{"compound": "am-InGaZnO4", "system": "O atom (of a hydroxyl; neighbours Ga at 1.95 Å (which has 4 O), In at 2.31 Å (5 O), In at 2.37 Å (5 O); H at 0.983 Å; 0.98 Å from the defect) at interstitial H (charge +1; as a hydroxyl; nearest metals Ga at 2.4 Å, Ga at 2.6 Å, In at 2.7 Å, In at 2.8 Å and In at 2.8 Å), 1 eV broadening, energy scale calibrated to ZnO's measured peak", "method": "r2SCAN with half a core hole", "remark": "not checked against measurements; a learned potential made the glass", "O K-edge XAS peak cross-section (1st of 2 peaks) [Mb]": 1.73, "X-ray absorption cross-section σ at the 2nd of 2 O K-edge peaks [Mb]": 0.52}
{"compound": "amorphous multicomponent oxide with In, Ga and Zn cations in a mole ratio of 5:1:3", "system": "O atom (of a hydroxyl; neighbours In at 2.21 Å (which has 6 O), In at 2.25 Å (5 O), In at 2.37 Å (6 O); H at 1.000 Å; 1.0 Å from the defect) at interstitial H (charge +1; as a hydroxyl; nearest metals Zn at 2.3 Å, In at 2.6 Å, In at 2.7 Å, In at 2.8 Å and In at 2.9 Å), 1 eV broadening, energy scale calibrated to ZnO's measured peak", "method": "r2SCAN with a full core hole", "remark": "not checked against measurements; a learned potential made the glass", "O K-edge XAS peak cross-section (1st of 3 peaks) [Mb]": 0.80, "X-ray absorption cross-section σ at the 2nd of 3 O K-edge peaks [Mb]": 0.76, "absolute height of the 3rd of 3 oxygen K-edge absorption peaks [Mb]": 1.08}